compound	symmetry	method	E_f [eV atom⁻¹]
FePtGeSi	P2_1, No. 4	MACE-MPA-0 (machine-learned potential)	-0.29